Calculated properties

Compound; Case; Functional; Remark; Average interatomic distance in the bonds that stretch [angstrom]; Cartesian spring constant between the bonded atoms along the internuclear axis [eV/Å²]; H···O hydrogen bond distance [angstrom]
a-SiO2 (4.1 OH/nm²); "band of the O-H stretch of hydrogen-bonded OH bonded to Si (the higher in wavenumber of 2 such; one mode per cell) at the reacting site before the step (O)2Hf(NEtMe)2* + H2O → (O)2Hf(NEtMe)(OH)* + HNEtMe (earlier: Hf(NEtMe)4 binds at O-H and loses NEtMe as HNEtMe, then the grafted group loses NEtMe as HNEtMe to another O-H), 1.5 nm² surface cell"; r²SCAN+rVV10; one small patch, and a learned potential made the glass; 0.971; 44.7; 1.83